Calculations on BaPb3 (R-3m) (+1.6% biaxial strain in the (0001) plane, other dimensions held) with optB88-vdW yield an average DOS within approximately ±0.4 eV of the Fermi level of 0.546 states/eV per atom, a strain energy of 3.830 meV atom⁻¹ and an average in-plane stress (tensile positive) of 0.972 GPa. Calculations on Nb4Ta3Hf (I4/mmm, no. 139) with GAM yield an average DOS within approximately ±0.4 eV of the Fermi level of 1.492 states/eV per atom.